Within ωB97M-V//r2SCAN+rVV10, the reaction ZrI2* + F* + SiI4(g) → ZrI3* + SiFI3(g) at the added Zr atom (originally bonded to 6 F) on β-ZrF4(100) with one additional formula unit of ZrF4 (1.54 nm^2 surface supercell) (remark: not checked against measurements) is found to have a reaction energy for uptake of the ligand of -0.12 eV.

Within rev-vdW-DF2//r2SCAN+rVV10, the reaction Al* + CO(g) → Al(CO)* at a top Al atom (originally bonded to 6 F) on six-coordinate site of α-AlF3(01-12) (1.92 nm^2 surface supercell) (remark: not checked against measurements; a state may be metastable) is found to have a reaction energy for uptake of the ligand of -0.32 eV.

Within HSE06-D3(BJ)//r2SCAN+rVV10, the reaction Hf* + F* + HCOOH(g) → Hf(HCOO)* + HF(g) at a top Hf atom (originally bonded to 6 F; already out on the surface, 6.3 Å from its lattice site) on fluorinated monoclinic HfO2(-111), with 18.3 F per nm² (in a rebuilt form of the surface, 1.31 nm² cell) (remark: not checked against measurements; includes a rearrangement of the surface; the surface has many rebuilt forms, and lower ones may exist; the surface is metastable, as it has a lower form) is found to have a reaction energy for uptake of the ligand of -0.23 eV.

The reaction Ga(C2H5)* + F* + C2H6(g) → Ga(C2H5)2* + HF(g) at a top Ga atom (originally bonded to 5 F) on a-GaF3 (1.39 nm^2 surface supercell) was studied in HSE06-D3(BJ)//r2SCAN+rVV10 (remark: not checked against measurements; a state may be metastable; one site of one small amorphous model), where its reaction energy for uptake of the ligand equals 1.80 eV.

The reaction CoCl2(PMe3)* + PMe3(g) → CoCl2(PMe3)2* at a top Co atom (originally bonded to 5 O) on (100)-oriented CoO with a clean surface (1.42 nm^2 surface supercell) was studied in RPBE//r2SCAN+rVV10 (remark: not checked against measurements; includes a rearrangement of the surface), where its reaction energy for uptake of the ligand equals 0.11 eV.